At the B3LYP-D4/C-PCM with no outer waters level, aqueous [WOF(OH)4]²⁻ (octahedral, doublet) shows a harmonic wavenumber of the highest-frequency mode of 3814 cm-1.
At the B3LYP-D4/C-PCM with no outer waters level, the [Y(C₆H₆O₇)(H₂O)₅]⁺ cation in water (square antiprismatic, singlet, ligand bound by 1 alcohol OH and 2 carboxyl O, protonated at carboxyl O and coordinated alcohol O; ligand, in any protonation state: citrate) shows a harmonic wavenumber of the highest-frequency mode of 3836 cm-1.
According to B3LYP-D4/C-PCM with no outer waters, [Sn(C₂H₈N₂)(C₂H₉N₂)(OH)]²⁺(aq) (distorted seesaw, singlet, ligand bound by 3 amine N, protonated at amine N; ligand, in any protonation state: ethylenediamine) has a harmonic wavenumber of the highest-frequency mode of 3796 cm-1.
At the B3LYP-D4/C-PCM with no outer waters level, the neutral complex [CoBr₂(H₂O)₄] in water (octahedral, spin multiplicity 4) shows a harmonic wavenumber of the highest-frequency mode of 3819 cm-1.
At the B3LYP-D4/C-PCM with no outer waters level, [Zr(C₃H₂O₄)₂(OH)(H₂O)₂]− in water (pentagonal bipyramidal, singlet, ligand bound by 4 carboxyl O; ligand, in any protonation state: malonate) shows a harmonic wavenumber of the highest-frequency mode of 3857 cm-1.
According to B3LYP-D4/C-PCM with no outer waters, the [Au(C₂H₃O₂)₂(H₂O)₂]⁺ cation in water (square planar, singlet, ligand bound by 2 carboxyl O; ligand, in any protonation state: acetate) has a harmonic wavenumber of the highest-frequency mode of 3695 cm-1.
According to B3LYP-D4/C-PCM with no outer waters, [TaO(C₆H₄NO₂)(OH)₃]− in water (distorted octahedral, singlet, ligand bound by 1 carboxyl O and 1 ring N; ligand, in any protonation state: picolinate) has a harmonic wavenumber of the highest-frequency mode of 3830 cm-1.
At the B3LYP-D4/C-PCM with no outer waters level, [Ga(NH₂OH)₃(H₂O)₃]³⁺(aq) (octahedral, singlet, ligand bound by 3 O on N, protonated at amine N ×3; ligand, in any protonation state: hydroxylamine) shows a harmonic wavenumber of the highest-frequency mode of 3796 cm-1.
According to B3LYP-D4/C-PCM with no outer waters, the Fe(C₁₀H₁₂N₂O₈)²⁻ ion in water solution (distorted octahedral, quintet, ligand bound by 2 amine N and 4 carboxyl O; ligand, in any protonation state: ethylenediaminetetraacetate) has a harmonic wavenumber of the highest-frequency mode of 3120 cm-1.
According to B3LYP-D4/C-PCM with no outer waters, the neutral complex [Ru(C₂H₄NO₂)₂(OH)(H₂O)] in water (octahedral, doublet, ligand bound by 2 amine N and 2 carboxyl O; ligand, in any protonation state: glycinate) has a harmonic wavenumber of the highest-frequency mode of 3802 cm-1.
At the B3LYP-D4/C-PCM with no outer waters level, aqueous [Ce(HO2)(O2)(H2O)5]⁺ (roughly capped square antiprismatic, singlet, ligand bound by 3 O and 1 OH, protonated at coordinated O; ligand, in any protonation state: peroxide) shows a harmonic wavenumber of the highest-frequency mode of 3842 cm-1.
At the B3LYP-D4/C-PCM with no outer waters level, [Hg(C₃H₂O₄)(OH)(H₂O)]− in water (T-shaped, singlet, ligand bound by 1 carboxyl O; ligand, in any protonation state: malonate) shows a harmonic wavenumber of the highest-frequency mode of 3819 cm-1.